Computed values

Cs2KInCl4 (space group P2/m); DFT (LDA); volume: 33.2 Å³/atom
Y2Ba2O5 (space group #12), -4.5% uniaxial strain along [100]; MACE-MPA-0 (machine-learned potential); energy relative to the unstrained cell: 12.29 meV/atom; uniaxial stress, positive in tension: -4.875 GPa
Hg2Li2TeSe (space group #12); DFT (PBEsol); lowest optical phonon at the zone centre (negative if imaginary): 11.75 cm⁻¹
Mg5SSe4 (space group I4/mmm); vdW-DF-C09; calculated smallest direct gap: 2.188 eV
gahnite (Al2ZnO4), -1.5% uniaxial strain along [110]; DFT (PBEsol); energy relative to the unstrained cell: 1.892 meV/atom; uniaxial stress, positive in tension: -4.281 GPa
NbW2 (space group Fd-3m); DFT (r2SCAN); electrons' mean free path at 300 K: 1.954 nm
La2SeSPo (space group #8); hybrid DFT (HSE06); calculated band gap: 2.26 eV
ordered Mg0.25Cd0.75S (space group #160), -1.5% biaxial strain in the (10-10) plane; DFT (r2SCAN); volume: 24.4 Å³/atom
CaMg2NBi (space group #123); mTASK; onset of strong absorption (10 per μm): 2.072 eV; reflectance at 589 nm: 27.68 %; refractive index at 589 nm: 3.138; extinction coefficient at 589 nm: 0.484; refractive index at 193 nm: 1.565; extinction coefficient at 193 nm: 2.154
GaSc2N3 (space group #139), -1% biaxial strain in the (001) plane; DFT (PBEsol) (remark: without LO-TO splitting); highest zone-center phonon frequency: 633 cm-1
ZrGeO4 (space group #141), -1% biaxial strain in the (001) plane; DFT (r2SCAN); energy relative to the unstrained cell: 2.686 meV/atom; mean in-plane stress, positive in tension: -3.715 GPa
ZnCu2SiSSe3 (space group #8), +1.6% biaxial strain in the (001) plane; hybrid DFT (HSE06); lowest optical phonon at the zone centre (negative if imaginary): 68.52 cm⁻¹
Al3MgBa (space group #119); SevenNet-l3i5 (machine-learned potential); bulk modulus: 42 GPa
In3BP4 (space group #115); DFT (r2SCAN); formation energy: -0.10 eV/atom
Al4AsBi3 (space group #160); SevenNet-l3i5 (machine-learned potential); bulk modulus: 41 GPa
ordered AlP0.75Sb0.25 (space group #156), on the lattice of Ga4P3Sb; DFT (PBEsol) (remark: without LO-TO splitting); highest zone-center phonon frequency: 454 cm-1
SnTiTe (space group #129); DFT (PBEsol); elastic constant C33: 193.7 GPa; elastic constant C44: 51.30 GPa; Drude plasma energy (mean over directions): 1.945 eV; Drude plasma energy (in the basal plane): 2.324 eV; Drude plasma energy (along c): 0.738 eV; resistivity times mean free path, ρλ (mean over directions): 42.86 10⁻¹⁶ Ω m²
ordered Zr0.25Ti0.75S2 (space group #166); r²SCAN+rVV10 (remark: doubtful: the gap is so narrow that the bands may be inverted); hole mass (harmonic mean over directions): 0.260 m_e
NaO2F2 (space group C2/m); DFT (PBEsol); lowest optical phonon at the zone centre (negative if imaginary): 24.98 cm⁻¹
ReMoV2 (space group #216); hybrid DFT (HSE06); lowest optical phonon at the zone centre (negative if imaginary): 213.8 cm⁻¹
Sr3MgO (space group Pm-3m); SevenNet-l3i5 (machine-learned potential); shear modulus (Hill average): 17.38 GPa; Young's modulus (Hill average): 43.96 GPa; elastic constant C11: 50.73 GPa; elastic constant C12: 21.34 GPa; elastic constant C44: 19.44 GPa; Poisson's ratio (Hill average): 0.265
BiK2CsF6 (space group #146); HISS+SOC; calculated smallest direct gap: 6.328 eV
Zr2GeSnO8 (space group #82); r²SCAN+rVV10 (remark: doubtful); hole mass (harmonic mean over directions): 3.243 m_e
InAgAuMg (space group #216); hybrid DFT (HSE06); lowest optical phonon at the zone centre (negative if imaginary): 72.34 cm⁻¹